We ran r2SCAN on SiGeO4 [P21] (2 + 2 superlattice) and found that its directionally averaged hole effective mass (harmonic mean) is 2.703 mₑ.
We ran PBEsol on orthorhombic Au2 Li2 Ni1 [Pmmn] (m/n superlattice, m = 2, n = 2) and found that its mass density is 10.99 g/cm^3, its average nearest-neighbor distance is 2.564 Å, its length of lattice vector a is 2.677 Å, its unit-cell parameter b is 20.15 Å, its c lattice constant is 5.226 Å and its mean interatomic distance between gold and its 12 nearest neighbouring atoms is 2.752 Å.